Computed values

According to r²SCAN, the (001) surface of SrTm2S4 (Pnma) (ending in S over S and Sr) (remark: 4f levels left out) has an energy of filled surface states above the top of the valence band of 0.15 eV and a mean in-plane tensile surface stress of 0.4 N/m.

At the HSE06 level, F at the O position in TiZrBa2O6 (Fm-3m) (remark: further charges may be stable) shows a (+1/0) level relative to the valence band maximum of 3.71 eV and a (+1/0) level's depth below the conduction band minimum of 0.16 eV.

At the r2SCAN with HSE06 band edges level, Cr on Ge's site in BaGeF6 (R-3m) (remark: Its formation energy is below zero at every Fermi level, so either the crystal takes up this defect in bulk, or a competing phase that would limit it isn't listed) shows a N_unpaired (q = +1) of 1, a N_unpaired (q = 0) of 2, a N_unpaired (q = -1) of 3, a N_unpaired (q = -3) of 3 and a N_unpaired (q = -4) of 2.

At the r²SCAN level, the (110) face of Fe4EuP12 (Im-3) (outermost layer 2 P, subsurface Fe2P2 and, on the other side, outermost layer P, subsurface 2 P) shows a γ_avg of 1.60 J/m^2 and a mean direction-averaged surface stress (tensile positive) of -0.3 N/m.

According to r2SCAN with HSE06 band edges, a Cu vacancy in HgCuAgSiS4 (I-4) has a (0/−1) level relative to the valence band maximum of 0.06 eV and a (0/−1) level's depth below the conduction band minimum of 1.40 eV.

At the r²SCAN level, the (10-10) face of BaBAsO5 (P3121) (outermost layer O, subsurface O and BaAs) shows a γ_surf of 0.53 J/m^2.

At the r2SCAN+rVV10 with HSE06 band edges level, Pm at the Cd position in chalcopyrite CdGeAs2 (remark: 4f levels left out) shows a (+1/0) level relative to the valence band maximum of 0.52 eV and a (+1/0) level's depth below the conduction band minimum of 0.00 eV.

According to r²SCAN, N on P's site next to N on P's site in zinc-blende InP (F-43m) has a complex binding energy for N_{P}[0] + N_{P}[0] ⇌ (N_{P}-N_{P})[0] (isolated defects minus complex) of -0.12 eV.

According to r2SCAN+rVV10, the (01-12) face of AuSr8N4 (R-3m) (outermost layer 2 Sr, subsurface AuN2 and, on the other side, outermost layer 2 Sr, subsurface 2 N) has a γ_avg of 0.55 J/m^2 and a mean direction-averaged surface stress (tensile positive) of 0.8 N/m.

According to RPA+ on HSE06's orbitals, Sn_{i} migration in diamond-cubic Ge (net charge 0) (remark: The lowest form's or the saddle's largest moves, in the smaller cell and then in HSE06, add up to over 0.8 Å, so HSE06's value is less sure; The program warned of gap_may_close) has a ΔEm for three-dimensional migration of 0.96 eV.

According to HSE06, N at the O position in LuYO4 (Cm) (site 2a: 0.59 0 0.78) has a (+3/+2) level relative to the valence band maximum of 0.44 eV, a (+3/+2) level's depth below the conduction band minimum of 5.41 eV, a (+2/+1) level relative to the valence band maximum of 0.73 eV, a (+2/+1) level's depth below the conduction band minimum of 5.12 eV, a (+1/0) level relative to the valence band maximum of 2.11 eV and a (+1/0) level's depth below the conduction band minimum of 3.75 eV.

According to r2SCAN with HSE06 band edges, Cr on Zn's site in SrCaZnP2 (Cmc21) has a (+1/0) level relative to the valence band maximum of 0.19 eV, a (+1/0) level's depth below the conduction band minimum of 0.81 eV, a (0/−1) level relative to the valence band maximum of 0.70 eV and a (0/−1) level's depth below the conduction band minimum of 0.31 eV.

According to r2SCAN with HSE06 band edges, Al at the Pb position in PbLi8O6 (R-3) (at the chemical potential limit most favorable to the defect) (remark: further charges may be stable) has a charge-state 0 formation energy (EF at the VB maximum) of 2.04 eV and a charge-state -1 formation energy (EF at the VB maximum) of 3.68 eV.

At the r2SCAN+rVV10 with HSE06 band edges level, a Se vacancy in tetradymite-type Sb2Te2Se (at the chemical potential limit most favorable to the defect) shows a charge-state +2 formation energy (EF at the VB maximum) of 0.83 eV and a charge-state 0 formation energy (EF at the VB maximum) of 1.44 eV.

At the r²SCAN level, the (0001) face of Al2CaGe2O8 (P-3) (outermost layer a half layer of Ca, subsurface 3 O, from the bulk band edges) shows a conduction band minimum below the vacuum level of 1.24 eV.

At the HSE06 level, the (110) face of pyrite-type RuSe2 (outermost layer Se, subsurface Ru2Se2, from the bulk band edges) shows a valence band maximum below the vacuum level of 5.82 eV.

According to r2SCAN with HSE06 band edges, the S self-interstitial in tetragonal YSF (remark: further charges may be stable) has a (+1/0) level relative to the valence band maximum of 0.82 eV and a (+1/0) level's depth below the conduction band minimum of 1.46 eV.

According to r²SCAN, the (0001) face of Al3Sc (R-3m) (outermost layer Al3Sc, subsurface Al3Sc) has a workfunction of 4.37 eV.

At the r²SCAN level, Mg at the Al position complexed with an O vacancy in rhombohedral perovskite AlLaO3 shows a (+1/0) level relative to the valence band maximum of 2.85 eV and a (0/−1) level relative to the valence band maximum of 3.38 eV.

At the r²SCAN level, a dilute Sn dopant in 3R-CaSi2 (R-3m) (remark: it replaces Si) shows a heat of solution ΔH_sol at the solubility limit of 0.48 eV, a solute-induced volume change of 12.9 Å³ per solute atom and a maximum binding energy between the solute and a neighbouring vacancy of 0.64 eV.

At the r2SCAN with HSE06 band edges level, Li at the Cd position in CdCsP3O9 (Pnma) (remark: further charges may be stable) shows a (0/−1) level relative to the valence band maximum of 1.95 eV and a (0/−1) level's depth below the conduction band minimum of 4.47 eV.

At the r2SCAN+rVV10 with HSE06 band edges level, Bi on Sb's site in BiSbTe3 (P2/m) (in the growth that favours it most) shows a charge-state +2 formation energy (EF at the VB maximum) of 0.97 eV and a charge-state 0 formation energy (EF at the VB maximum) of -0.02 eV.

At the r²SCAN level, a neutral O vacancy in Ga4Ca3O9 (Cmm2) (Wyckoff 4d, x = 0.1, y = 0, z = 0.34, oxygen-rich growth conditions) shows an E_f of 4.10 eV.

At the r2SCAN with HSE06 band edges level, As on the Ga site in zinc-blende GaAs shows an emission FWHM at 300 K for hole capture in charge state 0 of 0.23 eV.

According to r2SCAN+rVV10, the (0001) face of MoWS4 (P-3m1) (outermost layer S, subsurface Mo, S, S and W, from the bulk band edges) has a valence band maximum below the vacuum level of 5.38 eV.

According to HSE06, the (210) face of rock-salt BaSe (Fm-3m) (outermost layer BaSe, subsurface BaSe, from the bulk band edges) has a valence band maximum below the vacuum level of 4.91 eV. In the lab, BaSe (cubic, Fm-3m) shows an ionisation energy of 4.7 eV (298 K, photoelectric threshold).

At the HSE06 level, the (001) face of α-W2YKO8 (outermost layer O, subsurface O and O, from the bulk band edges) shows a conduction band minimum below the vacuum level of 3.42 eV.

At the HSE06 level, Nd at the Na position in NaKTe (Pnma) (remark: further charges may be stable; 4f levels left out) shows a (+2/+1) level relative to the valence band maximum of 2.16 eV, a (+2/+1) level's depth below the conduction band minimum of 0.73 eV, a (+1/0) level relative to the valence band maximum of 2.86 eV and a (+1/0) level's depth below the conduction band minimum of 0.03 eV.

According to r2SCAN+rVV10, the (0001) face of PdLaSb (P63/mmc) (outermost layer a half layer of La, subsurface PdSb) has an out-of-plane displacement of outer lanthanum atoms (positive away from the slab centre) of -0.41 Å.

According to r²SCAN, the (101) surface of V3Au2 (I4/mmm) (ending in V over V and, on the other side, ending in Au over V) has a γ_avg of 1.80 J/m^2 and a mean direction-averaged surface stress (tensile positive) of 1.6 N/m.

According to r2SCAN with HSE06 band edges, Sm at the Cu position in stannite-type SnMgCu2S4 (at the chemical potential limit most favorable to the defect) (remark: further charges may be stable) has an E_form (EF at midgap) of 2.48 eV.

At the r2SCAN+U+rVV10 level, NiP2F12 (P-1) shows a single-layer total magnetization of 2 μB per formula unit, a vertical distance between the top and bottom atoms of a layer of 6.51 Å, an interlayer spacing in the crystal of 7.76 Å and a closest interlayer contact distance of 2.81 Å.